Calculated properties

- TiSe3 (titanium selenide) (space group Cmcm, No. 63), +2.4% biaxial strain in the (010) plane, other dimensions held: TASK calculated smallest direct gap 0.517 eV
- Mn-Al compound MnAl6 (space group Cmcm, No. 63): PBEsol+DMFT largest lasting moment of a d shell in the paramagnet 0.216 μB, largest instantaneous moment of a d shell 1.890 μB, mass enhancement of the quasiparticles 1.206
- Pb2ZnO3 (lead zinc oxide) (space group P-3m1, No. 164): sX-LDA calculated smallest direct gap 0.909 eV, hole mass (harmonic mean over directions) 0.309 m_e
- rocksalt ZnO, +1.5% uniaxial strain along [001]: rigid-ion Morse (force field) energy relative to the unstrained cell 1.502 meV/atom, uniaxial stress, positive in tension 3.418 GPa
- chalcopyrite ZnGeP2 (space group I-42d), -1.5% biaxial strain in the (110) plane, other dimensions held: hybrid DFT (HSE06) mean distance to the nearest neighbour 2.316 Å, shortest distance from Ge to its first shell of neighbours 2.305 Å, longest distance from Ge to its first shell of neighbours 2.313 Å
- Sr2In6Ge (strontium indium germanide) (space group P-3m1, No. 164): DFT (PBEsol) density of states within about 0.2 eV of the Fermi level 0.473 states/eV per atom, shear modulus (Hill average) 18.26 GPa, Young's modulus (Hill average) 48.05 GPa, elastic constant C11 68.49 GPa, elastic constant C12 30.51 GPa, elastic constant C13 32.74 GPa
- Ca2RuPtO6 (calcium ruthenium platinum oxide) (space group C2/m, No. 12): HSE03 largest spin moment on one atom 1.589 μB
- CuAsSe4 (space group C2/m, No. 12): PBEsol+DMFT largest lasting moment of a d shell in the paramagnet 0.014 μB, largest instantaneous moment of a d shell 0.472 μB, mass enhancement of the quasiparticles 1.004
- HgK2SiTe4 (space group I-42m, No. 121): hybrid DFT (HSE06) volume 34.1 Å³/atom
- Co-Rh-Ni-Ag compound CoRhNiAg (space group Cmm2, No. 35): hybrid DFT (HSE06) net moment 0.93 μB/atom
- ordered Hf0.5Zr1.5NiGeSi (space group Cm, No. 8), -4.5% biaxial strain in the (010) plane: BEEF-vdW (remark: doubtful: the average over energy may be far from the value at the Fermi level itself, and can even change the other way) density of states within about 0.2 eV of the Fermi level 0.465 states/eV per atom
- Mg2LaTaO6 (magnesium lanthanum tantalum oxide) (space group R-3, No. 148): DFT (PBEsol) calculated smallest direct gap 4.314 eV